Crystal & Case & Theory & Remark & Result \\
\hline
H diffusion along the Σ3(112)[1-10] symmetric tilt GB in fcc Cu & - & DFT-r2SCAN & this method missed its lab check & Arrhenius activation energy for diffusion along [1-10], including any point-defect formation term 0.18 eV; Arrhenius activation energy for diffusion along [11-1], including any point-defect formation term 0.43 eV; change in diffusion activation energy from bulk to boundary (direction of lowest activation energy) -0.18 eV; E$_{a}$,gb(min) − E$_{a}$,bulk + ΔE$_{seg}$ -0.25 eV \\
P diffusion along the (11-22)[1-100] symmetric tilt grain boundary in hcp Ru & - & DFT-r2SCAN & this method missed its lab check & Arrhenius activation energy for diffusion along [1-100], including any point-defect formation term 3.32 eV; Arrhenius activation energy for diffusion along [11-2-3], including any point-defect formation term 2.75 eV; change in diffusion activation energy from bulk to boundary (direction of lowest activation energy) -0.87 eV; E$_{a}$,gb(min) − E$_{a}$,bulk + ΔE$_{seg}$ -1.50 eV \\
S diffusion along the coincidence interface of Ru(0001) with Si-terminated 3C-SiC(111) & commensurate 4:3 interface supercell, rotated 30°, SiC strained 1.4%/1.4% & DFT-PBEsol & the same calculation in r2SCAN missed its lab check; an idealized interface & Arrhenius activation energy for diffusion along [2-1-10], including any point-defect formation term 2.07 eV; Arrhenius activation energy for diffusion along [01-10], including any point-defect formation term 2.07 eV; change in diffusion activation energy from bulk to boundary (direction of lowest activation energy) -1.16 eV; E$_{a}$,gb(min) − E$_{a}$,bulk + ΔE$_{seg}$ -2.32 eV \\
P diffusion along the Σ5 (001) twist grain boundary in fcc Ir & - & DFT-PBEsol & the same calculation in r2SCAN missed its lab check & Arrhenius activation energy for diffusion along [310], including any point-defect formation term 2.12 eV; Arrhenius activation energy for diffusion along [-130], including any point-defect formation term 2.11 eV; change in diffusion activation energy from bulk to boundary (direction of lowest activation energy) -0.48 eV; E$_{a}$,gb(min) − E$_{a}$,bulk + ΔE$_{seg}$ -1.98 eV \\
intergranular self-diffusion in fcc gold along the (114)[1-10] symmetric tilt boundary (Σ = 9) & - & DFT-PBEsol & the same calculation in r2SCAN missed its lab check & Arrhenius activation energy for diffusion along [1-10], including any point-defect formation term 0.80 eV; Arrhenius activation energy for diffusion along [22-1], including any point-defect formation term 1.07 eV \\
C diffusion along the Σ3(112)[1-10] symmetric tilt GB in fcc Rh & - & RPBE & the same calculation in r2SCAN missed its lab check & Arrhenius activation energy for diffusion along [1-10], including any point-defect formation term 0.43 eV; Arrhenius activation energy for diffusion along [11-1], including any point-defect formation term 1.65 eV; change in diffusion activation energy from bulk to boundary (direction of lowest activation energy) -1.11 eV; E$_{a}$,gb(min) − E$_{a}$,bulk + ΔE$_{seg}$ -1.44 eV \\
lateral B diffusion within the coincidence-lattice interface of Cu(111) on Ti-terminated TiN(111) & commensurate 4:3 interface supercell, rotated 30°, TiN strained -2.4%/-2.4% & DFT-PBEsol & the same calculation in r2SCAN missed its lab check; an idealized interface & Arrhenius activation energy for diffusion along [-101], including any point-defect formation term 0.75 eV; Arrhenius activation energy for diffusion along [1-21], including any point-defect formation term 0.75 eV; change in diffusion activation energy from bulk to boundary (direction of lowest activation energy) -0.23 eV; E$_{a}$,gb(min) − E$_{a}$,bulk + ΔE$_{seg}$ -1.52 eV \\
F diffusion along the Σ11 (113)[1-10] symmetric tilt grain boundary in bcc Mo & - & RPBE & the same calculation in r2SCAN missed its lab check & Arrhenius activation energy for diffusion along [1-10], including any point-defect formation term 0.32 eV; Arrhenius activation energy for diffusion along [33-2], including any point-defect formation term 2.33 eV; change in diffusion activation energy from bulk to boundary (direction of lowest activation energy) -0.39 eV; E$_{a}$,gb(min) − E$_{a}$,bulk + ΔE$_{seg}$ -2.86 eV \\